Calculated properties

crystal  system  method  remark  result
Cd adatom on a free-standing GaSe monolayer containing a single top-layer Se vacancy  adsorption site on approach from below  r2SCAN+rVV10  this method missed its lab check  Δz from the sheet mid-plane (positive upward) -5.45 angstrom
one Ar atom on free-standing monolayer h-BN with a triangular 16-atom hole (ten B and six N) whose 12 rim atoms are replaced by O  held in the shallow physisorption minimum on the upper side, the relaxed defect lacking up-down symmetry  r2SCAN+rVV10  -  z − z<sub>mid</sub> (height above the sheet's mid-plane) 2.35 angstrom; distance to the centre of the defect measured parallel to the sheet 2.99 angstrom; Bader effective charge of Ar 0.00 e; shortest distance between the guest Ar and the O atoms of the sheet 3.42 angstrom; shortest distance between the guest Ar and the B atoms of the sheet 3.70 angstrom; maximum displacement of the membrane atoms 0.05 angstrom